Task: estimate the DFT (r2SCAN) result for the (210) surface of Si7C (P-43m) (ending in half a plane of Si over 2 Si).
Answer: workfunction 4.85 eV

Task: estimate the DFT (r2SCAN) result for the (010) face of Al1 Au3 Mg2 (Cmmm, no. 65) (Mg termination above Au).
Answer: workfunction 3.99 eV

Task: estimate the DFT (r2SCAN) result for the (100) surface of NdNiC2 (Amm2) (ending in NiC2 over Nd).
Answer: workfunction 5.29 eV

Task: estimate the DFT (r2SCAN) result for the (001) face of Mg2 Rh1 (I4/mmm, no. 139) (Mg termination above Rh).
Answer: workfunction 3.16 eV

Q: What does DFT (r2SCAN) give for the (101̄1) face of Nb3 Ni1 S6 (P6₃22, no. 182) (S termination above Nb, S, S, Nb, S and Ni)?
A: The workfunction is 4.57 eV.

Q: What does DFT (r2SCAN) give for the (100) face of Ga2 Pt1 Ti3 (P4/mmm, no. 123) (3 Ti termination above PtGa₂)?
A: The workfunction is 3.83 eV.

Q: What does DFT (r2SCAN) give for the (110) surface of SrPt2 (Fd-3m) (ending in SrPt over Pt)?
A: The workfunction is 2.77 eV.

Q: What does DFT (r2SCAN) give for the (112̄0) face of As7 Nb9 Pd1 (P6̄, no. 174) (2 Nb termination above As)?
A: The workfunction is 4.15 eV.

Task: estimate the DFT (r2SCAN) result for the (001) face of Bi1 Fe1 O1 Te2 (P1, no. 1) (Te termination above Bi).
Answer: workfunction 4.59 eV

Q: What does DFT (r2SCAN) give for the (100) face of Ni3 Pt1 Si4 (Pm, no. 6) (Si termination above NiPt, Si and Si)?
A: The workfunction is 5.00 eV.

Task: estimate the DFT (r2SCAN) result for the (130) face of Nb1 P1 Ti2 (Cmcm, no. 63) (P termination above Nb).
Answer: workfunction 4.18 eV

Task: estimate the DFT (r2SCAN) result for the (011̄2) face of Cu2 Mn3 Ni1 O8 (R3̄m, no. 166) (Cu termination above Mn₂O₄).
Answer: workfunction 4.83 eV

Task: estimate the DFT (r2SCAN) result for the (103) surface of LaMnCuGe2 (I-4m2) (ending in Mn over Ge).
Answer: workfunction 3.53 eV

Q: What does DFT (r2SCAN) give for the (001) surface of LaGe5 (Immm) (ending in 2 Ge over LaGe)?
A: The workfunction is 4.53 eV.

Task: estimate the DFT (r2SCAN) result for the (101̄0) face of hexagonal V₂N (V₂N termination above V₂N).
Answer: workfunction 3.68 eV

Task: estimate the DFT (r2SCAN) result for the (112̄0) face of As1 Te3 V3 (P6₃/m, no. 176) (half a plane of As termination above V).
Answer: workfunction 4.80 eV

Task: estimate the DFT (r2SCAN) result for the (001) surface of Ca2PtRhO6 (C2/m) (ending in CaO over O).
Answer: workfunction 3.47 eV

Q: What does DFT (r2SCAN) give for the (20-1) surface of Hf2Ta2C3 (C2/m) (ending in Hf over C)?
A: The workfunction is 3.73 eV.

Q: What does DFT (r2SCAN) give for the (112) face of Ba2 In7 Mg1 (P4̄m2, no. 115) (2 In termination above Ba₂MgIn₃)?
A: The workfunction is 3.64 eV.

Q: What does DFT (r2SCAN) give for the (011) face of gamma-orthorhombic B (B termination above B, B and B)?
A: The workfunction is 4.04 eV.
In the lab, B (phase not stated) shows a work function of 4.6 eV (mean of literature values, surface cleanliness less certain).

Q: What does DFT (r2SCAN) give for the (11-21) surface of SrPt3Al2 (P6/mmm) (ending in Pt over SrPt2Al2)?
A: The workfunction is 4.12 eV.

Q: What does r2SCAN+rVV10 give for the (112̄6) face of Bi2Te3-type In₂Te₃ (Te termination above In and Te)?
A: The workfunction is 5.23 eV.

Q: What does DFT (r2SCAN) give for the (001) surface of TbRu2Ge2 (I4/mmm) (ending in half a plane of Tb over Ge)?
A: The workfunction is 2.67 eV.

Task: estimate the DFT (r2SCAN) result for the (011̄2) face of Au4 Ca2 La1 Sr1 (R3̄m, no. 166) (2 Au termination above SrLa).
Answer: workfunction 3.21 eV